Simulation summary

According to r²SCAN, Na_i in Fe3AlSi2 (P4/mmm) (remark: with one Fe atom pushed out of its site) has an insertion voltage for a single Na atom of -6.54 V and a change in cell volume induced by one extra sodium atom of 40.2 Å³.
According to r²SCAN, interstitial Na in Cd4ZnO5 (R3m) (remark: may include the filling of a band) has an insertion voltage for a single Na atom of 1.41 V.